Calculated properties

We ran r2SCAN on Zr2CuGa2 (P4/mbm) and found that its absorption of a small sphere in water (400 to 700 nm) is 14 μm²/μm³ and its absorption of a small sphere in water (700 to 1350 nm) is 4.3 μm²/μm³. We ran r2SCAN on tetragonal Mg₂NiIr₃Si₄ (P-4m2) and found that its resistivity times mean free path along worst axis is 32.9 ×10⁻¹⁶ Ω m².